First-principles data

transition-state theory on rev-vdW-DF2//r2SCAN+rVV10 (no better than guessing on published processes) predicts that the initial uptake of tricarbonyl(trimethylenemethane)ruthenium after the inhibitor benzotriazole (100 Pa; a layer with a one-molecule gap in each cell wherever it stays) on bare TiN(100) versus amorphous Si3N4 with 4.3 NH2 and 4.3 NH per nm² (precursor at 10 Pa) (remark: this method missed its lab check on sticking probabilities; first steps on ideal surfaces, not a film's selectivity; one patch of a glass that a learned potential made; the limits are for a further step that takes 1 s or no time; the slab has a lower form; this approach missed its lab check on selectivity; uptake on Si3N4 is rough; uptake on TiN(100) is rough) has a lower bound on log10 of the TiN(100):Si$_3$N$_4$ uptake-rate ratio at 150 °C of -27.4, a lower bound on log10 of the TiN(100):Si$_3$N$_4$ uptake-rate ratio at 250 °C of -22.8, a lower bound on log10 of the TiN(100):Si$_3$N$_4$ uptake-rate ratio at 350 °C of -21.0, an upper-bound log10 uptake-rate ratio TiN(100)/Si$_3$N$_4$ at 150 °C of -21.7, an upper-bound log10 uptake-rate ratio TiN(100)/Si$_3$N$_4$ at 250 °C of -18.2 and an upper-bound log10 uptake-rate ratio TiN(100)/Si$_3$N$_4$ at 350 °C of -15.4.